DFT results

Within DFT (r2SCAN), rhombohedral Cu$_{6}$Al intermetallic (space group R$\bar{3}$, rhombohedral) is found to have a plasma frequency of 7.92 eV, a rms Fermi velocity of 9.59 ×10⁵ m/s, a resistivity times mean free path of 7.84 ×10⁻¹⁶ Ω m², a lowest plasma frequency of 7.69 eV, a highest plasma frequency of 8.03 eV and a resistivity times mean free path along best axis of 7.63 ×10⁻¹⁶ Ω m².
hexagonal ordered ScSe$_{0.25}$S$_{0.75}$ (space group P6$_{3}$/mmc, hexagonal) was studied in DFT (r2SCAN), where its interband ε2 (3 eV) equals 2.1 and its interband ε2 (5 eV) equals 5.9.
Within hybrid DFT (HSE06), monoclinic Tl$_{2}$PuGeSe$_{4}$ (space group P2/m, monoclinic) is found to have a theoretical least direct gap of 0.30 eV.
Within DFT (r2SCAN), monoclinic Mg$_{2}$Ag$_{2}$Zn$_{3}$ intermetallic (space group C2/m, monoclinic) is found to have a volume of 17.3 Å³/atom.
Within DFT (r2SCAN), tetragonal lanthanum copper zinc silicide (La$_{2}$Cu$_{4}$ZnSi$_{3}$) (space group P$\bar{4}$m2, tetragonal) is found to have a mean Bader basin volume (La) of 20.8 Å³, a mean Bader basin volume (Cu) of 15.1 Å³, a mean Bader basin volume (Zn) of 15.1 Å³ and a mean Bader basin volume (Si) of 18.5 Å³.
Within DFT (r2SCAN), rhombohedral Ca$_{2}$Ni$_{16}$In intermetallic (space group R3m, rhombohedral) is found to have a resistivity times mean free path along worst axis of 16.6 ×10⁻¹⁶ Ω m² and a spin polarisation of current of 65 %.
Within hybrid DFT (HSE06), orthorhombic barium titanium sulfide (Ba$_{2}$TiS$_{4}$) (space group Pnma, orthorhombic) is found to have a theoretical least direct gap of 2.95 eV and a theoretical band gap with spin-orbit coupling of 2.95 eV.
tetragonal PbTeO$_{3}$ (space group P4$_{1}$, tetragonal) was studied in DFT (r2SCAN), where its gap slope with pressure equals -56.8 meV/GPa, its theoretical gap slope with log volume equals 2.03 eV, its theoretical least direct gap slope with log volume equals 2.32 eV and its hydrostatic bulk modulus equals 35.8 GPa.
Within DFT (r2SCAN), hexagonal BaIrAl$_{9}$ intermetallic (space group P6$_{3}$/mmc, hexagonal) is found to have a plasma frequency of 3.51 eV, a rms Fermi velocity of 4.81 ×10⁵ m/s, a resistivity times mean free path of 22.8 ×10⁻¹⁶ Ω m², a lowest plasma frequency of 3.49 eV, a highest plasma frequency of 3.55 eV and a resistivity times mean free path along best axis of 22.8 ×10⁻¹⁶ Ω m².
rhombohedral BaPtAuIn intermetallic (space group R3m, rhombohedral) was studied in DFT (r2SCAN), where its width of hyperbolic range equals 0.05 eV and its mean interband ε2 from 800 to 2500 nm equals 27.
tetragonal InBi intermetallic (space group P4/nmm, tetragonal) was studied in r²SCAN+rVV10, where its permittivity at 633 nm (ε1) equals -24 and its permittivity at 633 nm (ε2) equals 48.
Within DFT (r2SCAN), monoclinic americium niobium oxide (Am$_{3}$NbO$_{6}$) (space group P2$_{1}$/c, monoclinic) is found to have a volume of 14.5 Å³/atom.
Within r²SCAN+rVV10, rhombohedral PuH$_{2}$Cl (space group R$\bar{3}$m, rhombohedral) is found to have an electron mass (in the ab plane) of 16 m_e.
Ir2AgB2 (space group I4/mmm) was studied in DFT (r2SCAN) (remark: metallic, and in good metals electrons carry most of the heat), where its bulk over shear modulus equals 2.03, its longitudinal sound speed equals 4.80 km/s, its transverse sound speed equals 2.62 km/s, its mean sound speed equals 2.92 km/s, its Debye temperature equals 379 K and its minimum lattice thermal conductivity equals 1.1 W/(m K).
Within DFT (r2SCAN), trigonal HfZrCSb (space group P$\bar{3}$m1, trigonal) is found to have a field gradient Vzz (Hf) of 5.44 ×10²¹ V/m², a field gradient's asymmetry (Hf) of 0.00, a quadrupole coupling size (Hf) of 443 MHz, a highest NQR line (Hf) of 95.0 MHz, a field gradient Vzz (Zr) of 2.85 ×10²¹ V/m² and a field gradient's asymmetry (Zr) of 0.00.
monoclinic strontium americium molybdenum oxide (Sr$_{2}$AmMoO$_{6}$) (space group P2$_{1}$/c, monoclinic) was studied in r²SCAN+U, where its nearest neighbours (Mo–O) equals 1.94 Å, its nearest neighbours (Am–O) equals 2.25 Å and its nearest neighbours (Sr–O) equals 2.51 Å.